amorphous InGaZnO4 of low density (4.75 g/cm³), In atom (neighbours O at 2.03, 2.12 and 2.17 Å; H at 1.71 Å; nearest metal Zn at 3.03 Å; 1.71 Å from the defect) at an O vacancy holding two H (charge 0; as two H on metals; the missing O was bonded to 2 In and 1 Zn; nearest metals In at 2.1 Å, In at 2.5 Å, Zn at 2.5 Å, Zn at 2.6 Å and Zn at 3.7 Å) by LAK on r2SCAN geometries (remark: such values missed their lab check, which had only other elements; a learned potential made the glass) -> C_Q (e²qQ/h) of ¹¹⁵In -442 MHz, asymmetry parameter of the nuclear quadrupole interaction 0.14
amorphous In2O3, In atom (bonded to 5 O at 2.06 to 2.47 Å), defect-free, quenched sample 3 by r2SCAN with semicore states (remark: such values missed their lab check, which had only other elements; a learned potential made the glass; the sign means little, as η is near 1) -> C_Q (e²qQ/h) of ¹¹⁵In -252 MHz
amorphous In-Ga-Zn oxide (In:Ga:Zn = 2:1:1), In atom (bonded to 6 O at 2.11 to 2.21 Å), defect-free, quenched sample 5 by r2SCAN with semicore states (remark: such values missed their lab check, which had only other elements; a learned potential made the glass) -> C_Q (e²qQ/h) of ¹¹⁵In 122 MHz